Task: estimate the PBE0-D3(BJ)/SMD//B3LYP-D4 with 12 explicit outer waters result for the loss of H⁺ from [Ta(OH)4(H2O)2]⁺ to give [TaO(OH)3(H2O)2] in water (remark: the same calculation in ωB97M-V/SMD missed its lab check; the method's mean absolute error on like measurements is 2.2 log units).
Answer: acidity constant pK_a at 25 °C 3.0

Task: estimate the transition-state theory on rev-vdW-DF2//r2SCAN+rVV10 result for the reaction O-[C3H9Si]* + MoO2Cl2 → O-MoOCl2(O[C3H9Si])* at a full inhibitor layer of (dimethylamino)trimethylsilane (bound by SiMe3(NMe2) + H* → SiC3H9* + C2H7N; 3.9 per nm²), less one molecule per cell, on amorphous Ta2O5 with 4.7 OH per 100 Å² of surface (1.27 nm² cell, gas at 10 Pa) (remark: not checked against measurements; one patch of a glass that a learned potential made; the product can fall back, so it assumes a further step that takes 1 s; the slab has a lower form; with estimated vibrations).
Answer: common logarithm of the net per-site reaction rate in s⁻¹ at 250 °C, competition from other reactions ignored -13.2, common logarithm of the net per-site reaction rate in s⁻¹ at 400 °C, competition from other reactions ignored -11.6 and common logarithm of the net per-site reaction rate in s⁻¹ at 550 °C, competition from other reactions ignored -11.9

Q: What does RPBE//r2SCAN+rVV10 give for the reaction MeSO3H → CH3O3S* + H* (by C-H scission; MeSO3H = methanesulfonic acid) on clean (110) surface of tungsten (1.13 nm² cell) (remark: not checked against measurements)?
A: The reaction energy before product desorption, relative to the separated reactants, with the surface annealed is -0.60 eV.

Task: estimate the RPBE//rev-vdW-DF2 result for CCHCHCHCCHCHC adsorbed on Rh(111) with an O precoverage of 6.0 nm⁻² (1.01 nm² cell) (remark: the same calculation in rev-vdW-DF2 missed its lab check on clean surfaces; the layer rearranges into a higher form than its reference, and a lower one may exist).
Answer: E_f (vs. CH4(g), H2(g)) 12.69 eV and ΔE_ads relative to the clean surface (positive = weaker adsorption) 2.26 eV

Q: What does r2SCAN+rVV10//rev-vdW-DF2 give for the sublimation Al2(C4H7O3)2(Me)4(s) → Al2(C4H7O3)2(Me)4(g) (C4H7O3 has SMILES COC(=O)C(C)[O-]) (molecular crystal, space group P21/c, 2 formula units per primitive cell, hypothetical packing copied from the Ga analogue) (remark: the same calculation in rev-vdW-DF2 missed its lab check on differences between like compounds)?
A: The magnitude of the static lattice energy (vibrations neglected) is 157.2 kJ/mol and the Δ_subH at 298 K is 150.3 kJ/mol.

Q: What does DD-PBE0 on HSE06 geometries give for the H(i) defect in zinc-blende BN (charge 0, spin 1/2, about C3v symmetry, nucleus: B with 1 H at 1.31 Å and 3 N at 1.51 Å, with the most spin)?
A: The ¹¹B isotropic HFCC is 60.6 MHz, the ¹¹B anisotropic hyperfine constant b (A∥ = a + 2b) is 47.8 MHz, the nuclear quadrupole coupling constant of ¹¹B is -0.72 MHz and the N↑ − N↓ in the atom's Voronoi cell is 0.387 electrons.

Q: What does PBEsol give for v(Ir)-mediated Ru(Ir) diffusion in fcc Ir (path: the lowest for long-range travel)?
A: The migration energy barrier is 2.95 eV.

Task: estimate the r2SCAN+rVV10 on rescaled rev-vdW-DF2 geometries result for the I_Si defect 1.4 Å beneath the Si-terminated MnP-type RhSi(011) surface (axes b < a < c) (remark: the same calculation in rev-vdW-DF2 missed its lab check on pure metals; metastable, as the impurity lies over 1 eV lower away from the site).
Answer: substitutional formation energy E_f (μ_I from gaseous HI minus 1/2 H2, μ_Si from bulk solid Si) 3.01 eV

Q: What does HSE06 on r2SCAN+rVV10 geometries give for a Janus MoSSe homobilayer with atomic sequence S-Mo-Se-Se-Mo-S and stacking sequence AbA BcB from bottom to top (sites lettered from the bottom, anions in capitals) (remark: not checked against measurements)?
A: The VBM at Γ relative to the vacuum level above is -6.311 eV, the share of the VBM partial charge density in layer 1 from the bottom is 46 %, the share of the VBM partial charge density in layer 2 from the bottom is 54 %, the energy of the conduction band bottom at K with the top-side vacuum level set to zero is -4.445 eV, the layer-resolved CBM weight (layer 1, numbered bottom to top) is 100 % and the layer-resolved CBM weight (layer 2, numbered bottom to top) is 0.00 %.

Task: estimate the PBE0-D3(BJ)//ωB97X-D3(BJ) result for dissociative electron attachment to gas-phase SF3Cl yielding Cl⁻ and SF3 (remark: not checked against measurements).
Answer: thermochemical threshold Eth(0 K) -1.17 eV

Q: What does optB88-vdW//rev-vdW-DF2 give for the reaction AlH2* → AlH* + H* on Al-terminated RuAl(100) (remark: the same calculation in rev-vdW-DF2 missed its lab check)?
A: The activation barrier relative to the adsorbed reactant is 0.75 eV.

Task: estimate the transition-state theory on rev-vdW-DF2//r2SCAN+rVV10 result for the reaction AlMe2(OiPr) → AlMe2* + OiPr* (AlMe2(OiPr) = isopropoxodimethylaluminium) on clean (110) surface of molybdenum (1.12 nm² cell, gas at 10 Pa) (remark: this method missed its lab check on sticking probabilities; a lower path may exist; other bonds change too; with estimated vibrations).
Answer: log10 of the rate constant from the adsorbed state in s⁻¹ at 250 °C 7.6

Q: What does LAK on r2SCAN geometries give for an O atom (bonded to 3 In and 1 Ga; 3.34 Å from the defect) at interstitial H (charge +1; as a hydroxyl; nearest metals In at 2.4 Å, In at 2.8 Å, Zn at 2.8 Å, In at 2.8 Å and In at 2.9 Å) in amorphous multicomponent oxide with In, Ga and Zn cations in a mole ratio of 3:1:1 (remark: such values missed their lab check; a learned potential made the glass)?
A: The NQCC C_Q for ¹⁷O is -2.00 MHz.

Q: What does HSE06 give for the N(i)–Al(Ga) complex in hexagonal GaN (charge +1, spin 1, about Cs symmetry, nucleus: Ga with 4 N at 1.90 to 1.98 Å, 2.68 Å from the atom with the most spin)?
A: The ⁶⁹Ga quadrupole coupling constant is 47.4 MHz, the asymmetry of the EFG tensor is 0.25, the N↑ − N↓ in the atom's Voronoi cell is 0.031 electrons, the local s-channel spin population (PAW-sphere projection) is 0.005 electrons, the p-orbital spin population in the atom's PAW sphere is 0.025 electrons and the atomic d spin population ρd (PAW sphere) is 0.012 electrons.

Task: estimate the r2SCAN+rVV10 on rescaled r2SCAN geometries result for the I(i) defect in cubic ScAl3 [Pm-3m] (I takes a site of Al and pushes that atom out, under 1 bar each of HI and H2, if no compound forms) (remark: not checked against measurements; the small cell strains the interstitial, raising its energy).
Answer: base-10 logarithm of the solid solubility of iodine at 100 °C in atoms per matrix atom -78.6, base-10 logarithm of the solid solubility of iodine at 400 °C in atoms per matrix atom -45.7 and base-10 logarithm of the solid solubility of iodine at 800 °C in atoms per matrix atom -30.4

Q: What does r2SCAN+rVV10 on rescaled rev-vdW-DF2 geometries give for P substituting for one Ru atom 2.3 Å beneath the stepped Ru(10-15) surface (remark: the same calculation in rev-vdW-DF2 missed its lab check on pure metals)?
A: The energy change on replacing one ruthenium atom with phosphorus drawn from gaseous PH3 less 3/2 H2, the removed atom going to solid ruthenium is -0.32 eV and the segregation energy relative to the equivalent site 3.9 Å below the surface (negative if this site is favored) is -0.68 eV.